## AuAl2 (Fm-3m), Ir diffusion by exchange with a vacancy, substitutional on the Al site, paired with V_Al
RPBE on r2SCAN geometries results
remark: not checked against measurements
vacancy–solute binding energy, positive for attraction: 1.36 eV

## Mo3Al (Pm-3n), Zn diffusion by exchange with a vacancy, substitutional on the Mo site, paired with V_Mo
r²SCAN results
remark: not checked against measurements
vacancy–solute binding energy, positive for attraction: 0.87 eV

## PtAl2 (Fm-3m), Mo migration by the vacancy mechanism, on Al's site, paired with a vacancy of Al
r²SCAN results
remark: not checked against measurements
vacancy–solute binding energy, positive for attraction: 0.16 eV

## OsAl (Pm-3m), Sc diffusion by exchange with a vacancy, substitutional on the Al site, paired with V_Al
optB86b-vdW on r2SCAN geometries results
remark: not checked against measurements; in the lowest pair an atom of Os has filled the Al vacancy and left its own site empty
vacancy–solute binding energy, positive for attraction: 0.18 eV

## TiN (Fm-3m), Ca diffusion by exchange with a vacancy, substitutional on the Ti site, paired with V_Ti
r²SCAN results
remark: not checked against measurements
vacancy–solute binding energy, positive for attraction: 0.02 eV

## Ru2Al3 (I4/mmm), Mg diffusion by exchange with a vacancy, substitutional on the Ru site, paired with V_Ru
PBEsol on r2SCAN geometries results
remark: not checked against measurements
vacancy–solute binding energy, positive for attraction: 0.37 eV

## VN (P-6m2), Mn diffusion by exchange with a vacancy, substitutional on the N site, paired with V_N
RPBE on r2SCAN geometries results
remark: not checked against measurements
vacancy–solute binding energy, positive for attraction: 0.42 eV

## MoSi2 (I4/mmm), Ir diffusion by exchange with a vacancy, substitutional on the Mo site, paired with V_Mo
r²SCAN results
remark: not checked against measurements; may not be converged with the cell's size
vacancy–solute binding energy, positive for attraction: 0.33 eV

## RhAl (Pm-3m), K diffusion by exchange with a vacancy, substitutional on the Rh site, paired with V_Rh
r²SCAN results
remark: not checked against measurements; may not be converged with the cell's size
vacancy–solute binding energy, positive for attraction: 0.23 eV

## TiAl3 (I4/mmm), Nb diffusion by exchange with a vacancy, Nb substituting for Al together with an Al vacancy as the initial state, whose lowest-energy solute-vacancy complex places Nb on an Ti site
RPBE on r2SCAN geometries results
remark: not checked against measurements; the host rearranges differently round the pair and the lone vacancy
vacancy–solute binding energy, positive for attraction: 0.47 eV

## NbSi2 (P6_222), Ir diffusion by exchange with a vacancy, substitutional on the Nb site, paired with V_Nb
PBEsol on r2SCAN geometries results
remark: not checked against measurements
vacancy–solute binding energy, positive for attraction: 0.41 eV

## Mo3Si (Pm-3n), Pd diffusion by exchange with a vacancy, substitutional on the Mo site, paired with V_Mo
PBEsol on r2SCAN geometries results
remark: not checked against measurements
vacancy–solute binding energy, positive for attraction: 1.15 eV

## RuAl (Pm-3m), Cr diffusion by exchange with a vacancy, substitutional on the Ru site, paired with V_Ru
r²SCAN results
remark: not checked against measurements
vacancy–solute binding energy, positive for attraction: 0.05 eV

## V2AlC (P63/mmc), Sb migration by the vacancy mechanism, on Al's site, paired with a vacancy of Al
optB86b-vdW on r2SCAN geometries results
remark: not checked against measurements
vacancy–solute binding energy, positive for attraction: 0.51 eV

## RuTi (Pm-3m), Mn migration by the vacancy mechanism, on Ti's site, paired with a vacancy of Ti
RPBE on r2SCAN geometries results
remark: not checked against measurements; may not be converged with the cell's size
vacancy–solute binding energy, positive for attraction: -0.21 eV

## IrAl (Pm-3m), Fe diffusion by exchange with a vacancy, substitutional on the Ir site, paired with V_Ir
RPBE on r2SCAN geometries results
remark: not checked against measurements; may not be converged with the cell's size
vacancy–solute binding energy, positive for attraction: -0.07 eV